Simulation summary

| compound | space group | system | theory | remark | result |
|---|---|---|---|---|---|
| the reaction Al(CH3)3Br* → Al(CH3)3* + Br* on Mo(110) | - | - | optB88-vdW//rev-vdW-DF2 | this method puts whole depositions too far uphill; an adsorbate has partly split; a pose with a barely broken bond is lower | reaction energy relative to isolated adsorbed species, without coadsorbate interactions -1.08 eV |
| dried amorphous SiO2, with strained, exposed Si and 1.4 free OH per nm² | - | C atom (bonded to H, N and C; one of 2 alike) of intact adsorbed pyridine, coverage 0.69 per nm² | r2SCAN ΔSCF on r2SCAN+rVV10 geometries | its lab check passed, but had no case like this; one small patch, and a learned potential made the glass; the surface is metastable, as it has a lower form; less sure, as electrons probably drifted into a level that the hole pulls down | C 1s XPS peak position on a binding-energy scale zeroed at the adsorbate-free surface's vacuum level and calibrated with one measured line 292.70 eV |
| breakdown of Si(CH3)2(CHCH2) already adsorbed on copper (111) into Si(CH3)2* and CH2CH* | - | - | optB88-vdW//rev-vdW-DF2 | not checked against measurements | reaction energy relative to isolated adsorbed species, without coadsorbate interactions 0.98 eV |
| the gas-phase dissociation WO2Et2 → WO2Et + C2H5 | - | - | B2GP-PLYP-D3(BJ)//ωB97X-D3(BJ) | not checked against measurements | BDE(0 K) 3.28 eV |
| oxidation of the Si-Si bond in the silicon cluster model Si(SiH3)(OH)2-SiH3 by H2SO5 in aqueous solution | - | 3 extra waters included explicitly, relative to the preassociated etchant at 1 M, single-step oxidation path | B3LYP-D4/C-PCM | this method missed its lab check; B3LYP-D4 and ωB97M-V disagree, so the saddle may be misplaced | Gibbs free energy rise ΔG (25 °C, between the two barrier-defining points of ωB97M-V) 88.6 kJ mol⁻¹ |
| the gas-phase reaction Mo(NtBu)2(StBu)2 + NH3 → Mo(NtBu)2(NH2)(StBu) + tBuSH | - | - | transition-state theory on ωB97M-V//PBE0-D3(BJ) | not checked against measurements; the barrier from the reactants' complex may be much higher | log10 k_eff (s⁻¹) per molecule at 100 Pa co-reactant pressure and 200 °C -7.5; log10 k_eff (s⁻¹) per molecule at 100 Pa co-reactant pressure and 300 °C -5.8; log10 k_eff (s⁻¹) per molecule at 100 Pa co-reactant pressure and 400 °C -4.5 |
| SiH3(NiPr2) on unpassivated amorphous InGaZnO4 | - | molecular adsorption, coverage 0.86 nm⁻² | RPBE-D3//r2SCAN+rVV10 | not checked against measurements; partly dissociated, with a bond stretched by over 18%; one small patch, and a learned potential made the glass; at best metastable, as a reacted form is lower in r2SCAN+rVV10; a bond of the surface opens | adsorbate binding energy Eb (more negative = stronger binding) -1.37 eV |
| O dangling bond backed by one Hf near the amorphous HfO2/monolayer WSe2 interface | - | 1.3 Å into the amorphous HfO2 from interface 1, Fermi level at the VBM of monolayer WSe2, against H2 molecules | r2SCAN+rVV10 | one site in one model; not checked against measurements | formation energy of the charge state +1 defect from the hydrogen-passivated site 2.98 eV; formation energy of the charge state 0 defect from the hydrogen-passivated site 3.10 eV; formation energy of the charge state -1 defect from the hydrogen-passivated site 2.72 eV |
| amorphous In-Ga-Zn oxide (In:Ga:Zn = 10:1:1) | - | O atom (bonded to 4 In at 2.21 to 2.23 Å), defect-free, quenched sample 4 | r2SCAN with semicore states | such values missed their lab check; a learned potential made the glass | NQCC C_Q for ¹⁷O 2.57 MHz |
| cubic rhodium | Fm-3m | pair of nitrogen and oxygen interstitials, 108-site supercell, pair separation 3.32 Å, 1 common host neighbor, N coordinated by 6 Rh and O by 4 Rh | PBEsol on rescaled r2SCAN geometries | not checked against measurements | E_bind (> 0 attractive, < 0 repulsive) -0.194 eV |
| bare (101) surface of anatase TiO2 | - | ordered monolayer of the sulfonic acid C6H6O3S (R-SO3H → RSO3* + H*, R = phenyl, H* on a surface anion) | BEEF-vdW on rev-vdW-DF2 geometries | this kind of calculation missed its lab check | packing density with the lowest energy per molecule among 2.58, 3.45 and 5.17 2.58 molecules/nm² |
| clean Ir(111) surface | - | C atom (bonded to 3 H and O) of intact adsorbed MeOH, surface coverage 0.98 nm⁻² | RPBE ΔSCF on r2SCAN+rVV10 geometries | not checked against measurements | core-level C 1s binding-energy shift (relative to C bonded to 3 H and O in gaseous MeOH, after adding the adsorbate-free surface's work function) -1.12 eV |